DFT results

| crystal | symmetry | case | method | remark | surface energy [J/m²] |
|---|---|---|---|---|---|
| (100)-oriented tetragonal MgIrH2 surface | No. 123 | - | PBEsol | - | 1.3 |
| (100)-oriented tetragonal Li2In3Ge3 surface | No. 119 | - | PBEsol | - | 0.7 |
| LiCuFeSnS4 | Pm | (11-1) surface | r²SCAN | - | 0.4 |
| CuInTe2 | I-42d | (101) surface | r2SCAN+rVV10 | - | 0.5 |
| (001)-oriented tetragonal Ta3Os surface | No. 123 | - | r²SCAN | - | 3.2 |
| (103)-oriented tetragonal HoRuAsO surface | No. 129 | - | r²SCAN | - | 1.4 |
| rock-salt SnSe | Fm-3m | (110) surface | r²SCAN | perhaps lowered by a distortion | 0.2 |
| (001)-oriented monoclinic Rb2BrCl5 surface | No. 11 | - | r²SCAN | - | 0.1 |
| (213)-oriented tetragonal Pd2AgCd surface | No. 139 | - | r²SCAN | - | 1.3 |
| (123)-oriented tetragonal AgCuHgSnTe4 surface | No. 82 | - | r2SCAN+rVV10 | - | 0.5 |
| (10-10)-oriented hexagonal Ta2IrAl3 surface | No. 194 | - | PBEsol | - | 2.1 |
| ReMn2B | Cmcm | (131) surface | r²SCAN | - | 2.9 |
| (321)-oriented tetragonal Ba4PtP2 surface | No. 122 | - | r2SCAN+rVV10 | - | 0.7 |
| (0001)-oriented trigonal ZrNb5 surface | No. 164 | - | r2SCAN+rVV10 | - | 2.4 |
| (31-2)-oriented monoclinic AuSbTe surface | No. 12 | - | r2SCAN+rVV10 | - | 0.5 |
| La14Ti12O45 | P-3 | (10-11) surface | r²SCAN | - | 1.2 |